Computed values

[hybrid DFT (HSE06)] bridgmanite (MgSiO3) (Pnma), Pb substituting for Mg, 1 in 8: substitutional energy = 7.27 eV
[MS1] HfTa2SnSe8 (P2/m), sheet, 1 layer: vacuum work function = 5.24 eV
[hybrid DFT (HSE06)] PbGe2Se3 (Cmcm): mean atomic volume = 25.0 A^3/atom
[DFT-LDA] V2Ti4C3N3 (P4mm), point defect v(Ti)^{0} (site 2 of 4), periodic cell with 48 atoms: density of states within about 0.4 eV of the Fermi energy = 0.414 states/eV per atom
[hybrid DFT (HSE06)] Ta3In (Pm-3n), neutral In-on-Ta antisite, 32-atom cell: density of states within about 0.4 eV of the Fermi energy = 0.810 states/eV per atom
[r2SCAN+SOC] W6NbTa(010) slab (Imm2), 4.5 Å thick: density of states within about 0.2 eV of the Fermi energy = 1.001 states/eV per atom
[hybrid DFT (HSE06)] ZnAgCr4Te5Se3 (Cm) (remark: doubtful: it includes the strain energy of another functional's geometry): ΔH_mix relative to Cr4AgZnTe8 (F-43m) and Cr4AgZnSe8 (F-43m) = 20.28 meV per atom
[PBEsol0] ZrTaN3 (Pnma), Ge substituting for Ta, 1 in 8: calculated largest gap near E_F = 1.044 eV, calculated HOMO-LUMO energy gap ΔE_HL = 1.044 eV, net spin magnetisation per cell = 1 μ_B, largest atomic spin magnetic moment = 0.638 μ_B
[AM05] YSi3 (I4/mmm): density of states within about 0.4 eV of the Fermi energy = 0.363 states/eV per atom
[DFT (PBEsol)] dibarium silicide(001) slab (Pnma), 10.0 Å thick: EA = 1.95 eV
[DFT (PBEsol)] ScY3Mg2 (P4/mmm): lowest ω_opt(Γ) (< 0 if imaginary) = 67.11 cm⁻¹
[DFT-LDA] AlIn4P5 (I-4m2): mean atomic volume = 24.0 A^3/atom
[hybrid DFT (HSE06)] copper(II) orthovanadate (P2_1/c), point defect F(O) (site 1 of 4), 1 of 16 replaced (remark: not the ground state): calculated HOMO-LUMO energy gap ΔE_HL = 1.280 eV, net spin magnetisation per cell = 5 μ_B, largest atomic spin magnetic moment = 0.762 μ_B
[DFT (PBEsol)] Au3AgMg6Ba (Amm2): formation enthalpy = -0.46 eV atom⁻¹
[PBEsol+SOC] Ni3In (P63/mmc): net magnetization = 0.12 μB/atom
[rev-vdW-DF2] Hf2S3Te (C2/m), 2D sheet, 2-layer: EA = 5.04 eV
[DFT-LDA] Mo4SSe2Te5 (Cm), point defect N(Se) (site 2 of 2), 1 of 4 replaced (remark: doubtful): net spin magnetisation per cell = 0.000 μ_B, largest atomic spin magnetic moment = 0.000 μ_B
[DFT (PBEsol)] Pt2MnSe6, point defect V(Se)^{0} (next to 1 Mn and 2 Pt) in a sheet, periodic cell with 27 atoms (remark: doubtful): valence band maximum below the vacuum level = 5.19 eV
[HISS] CuCo3S8 (R-3), point defect Te(S) (next to 3 Co and 1 S), 1 of 16 replaced: density of states within about 0.4 eV of the Fermi energy = 0.227 states/eV per atom
[rVV10] Zr3SSe4Te (P3m1), point defect As(S), 1 of 4 replaced: substitutional energy = 2.12 eV
[vdW-DF3-opt2] SnTeS (P42mc): mean atomic volume = 30.4 A^3/atom
[MS0] Cr2As(100) slab (P4/nmm), 5.2 Å thick (remark: doubtful: it includes the strain energy of another functional's geometry): γ_surf = 1.31 J/m²
[optB86b-vdW] W3Ta2S10 (P1): density of states within about 0.4 eV of the Fermi energy = 0.335 states/eV per atom
[DFT (PBEsol)] VAg2AsO6 (P-1), point defect Cd(Ag) (3-fold site), 1 of 8 replaced: net spin magnetisation per cell = 1 μ_B, largest atomic spin magnetic moment = 0.232 μ_B
[rVV10] Zr2S3Se (C2/m): m_h* (harmonic average over directions) = 0.334 m_e, Hill shear modulus = 15.53 GPa, modulus of elasticity (Hill average) = 40.66 GPa, ν (Hill average) = 0.309
[SevenNet-l3i5 (machine-learned potential)] Al2InNiIr2Ti3 (Amm2): Hill shear modulus = 41.02 GPa, modulus of elasticity (Hill average) = 112.9 GPa, ν (Hill average) = 0.377, polycrystalline longitudinal elastic wave velocity v_l = 4.774 km/s, aggregate shear-wave velocity V_S = 2.123 km/s, Debye temperature (elastic) = 287.2 K
[DFT (PBEsol)] La2SbSe (R-3m): mean atomic volume = 30.4 A^3/atom
[r2SCAN+rVV10] Al2Sr3Ge2(010) slab (Immm), 4.8 Å thick: calculated E_g = 0.00 eV
[DFT (r2SCAN)] Cr3Ti3Si2 (R32): formation enthalpy = -0.26 eV atom⁻¹
[DFT (r2SCAN)] Sn2Mo (I4/mcm), point defect Ge(Sn), 1 of 16 replaced: substitutional energy = 0.20 eV
[hybrid DFT (HSE06)] ScKSeTe (R3m), point defect V(Te)^{0}, periodic cell with 28 atoms (remark: doubtful: the moment doesn't fit the electron count, so bands are partly filled on this k-mesh): calculated largest gap near E_F = 1.381 eV, calculated HOMO-LUMO energy gap ΔE_HL = 0.000 eV, net spin magnetisation per cell = 0.750 μ_B, largest atomic spin magnetic moment = 0.094 μ_B
[r2SCAN+rVV10] YRhAl5 (P4/mmm), neutral Y-on-Al antisite (11-fold site), 56-atom cell, from the pure elements (remark: doubtful): E_f = 1.53 eV